DFT results

crystal  space group  functional  result
F₅GaZr  C2/c, #15  DFT (r2SCAN)  magnitude of e²qQ/h at the Zr site 59.2 MHz; highest NQR transition frequency for Zr 16.8 MHz
Br₇Cs₂Cu₂K  I4/mmm, #139  hybrid DFT (HSE06)  theoretical electronic band gap 0.00 eV
K2Cu5(OH)4Cl8·2H2O  Pc  DFT (r2SCAN)  shear modulus 10.9 GPa; Young's modulus E 28.5 GPa; Poisson coefficient 0.30; mass per unit volume 2.92 g/cm³; bulk modulus of elasticity 23.8 GPa; A^U 0.28
Ga2TiO5  P21  DFT (r2SCAN)  number of electrons in occupied 2p states per O atom 4.9; oxygen 2p band centre (filled states only, valence band top at zero) -2.20 eV
As₃Ba₂PPd₄  P4̄m2, #115  DFT (r2SCAN)  λ at the reflectance dip 470 nm; minimum reflectance of the dip 21 %
CuO₈Pb₂Pu  C2/m, #12  r2SCAN+U  ΔE_hull 48 meV per atom; mass per unit volume 8.47 g/cm³; formation energy with SOC -1.533 eV per atom
CaBe2Ge2-type Ir₂LaSi₂  -  DFT (r2SCAN)  number of electrons in occupied 5d states per La atom 2.2; lanthanum 5d band centre (filled states only, Fermi level at zero) -3.06 eV; number of electrons in occupied 4f states per La atom 0.2; lanthanum 4f band centre (filled states only, Fermi level at zero) -2.18 eV; number of electrons in occupied 5d states per Ir atom 8.1; iridium 5d band centre (filled states only, Fermi level at zero) -3.29 eV
copper gallium diselenide  P3m1, #156  DFT (r2SCAN)  imaginary part of the dielectric constant due to interband transitions at 3 eV 5.7; imaginary part of the dielectric constant due to interband transitions at 5 eV 12